Pb2AlTaO6 (P4/mmm) by PBEsol → Debye temperature from elastic constants 481.8 K
Ca2AuMg (P4/mmm) by r2SCAN → ρ_calc 4.757 g/cc, mean nearest-neighbour distance 3.247 Å, length of lattice vector a 5.218 Å, lattice constant c 3.864 Å, avg. NN distance at the Mg site (8 neighbors) 3.247 Å